Simulation summary

Compound & Space group & Case & Method & ΔEf [eV/atom] & experiment \\
\hline
VMnO₄ & I4₁md & - & DFT-r2SCAN & -2.33 & - \\
ErAs & Fm-3m & - & DFT-r2SCAN & -1.80 & formation enthalpy -75.6 kcal/mol (NaCl structure) \\
HgCeNa₂O₄ & P2/c & spin-unpolarized & DFT-r2SCAN & -2.07 & - \\
TcCl2F2 & I-42m & - & DFT-r2SCAN & -1.65 & - \\
PbThO₅Te & Cm & - & r²SCANh & -2.27 & - \\
Pb₃Rh₂MgTh₃ & P6₃mc & spin-unpolarized & DFT-r2SCAN & -0.60 & - \\
CrK₄Se₂Cl₃ & R3̄m & - & r²SCAN+rVV10 & -1.78 & - \\
sodium stannate & C2/m & - & r²SCAN+rVV10 & -1.98 & Na2SnO3 (phase not stated): formation enthalpy -276 kcal/mol (298 K) \\
KPt2Te3 & R-3m & - & DFT-PBE & -0.59 & - \\
cesium hexabromoplatinate & Fm3̄m & - & DFT-PBE & -1.07 & - \\
TaFr₂OF₅ & Cmc2₁ & - & r²SCAN+rVV10 & -3.34 & - \\
VTaCa₂O₆ & P2₁/c & - & DFT-PBE & -2.87 & - \\